Calculated properties

Compound & Space group & Functional & Reflectance at 450 nm [%] & Reflectance at 550 nm [%] & Reflectance at 633 nm [%] & Reflectance at 650 nm [%] \\
\hline
CuBaGe$_2$ & R$\bar{3}$m, #166 & DFT (r2SCAN) & 51 & 48 & 49 & 49 \\
AgVSb & P4/nmm, #129 & DFT (r2SCAN) & 50 & 50 & 48 & 49 \\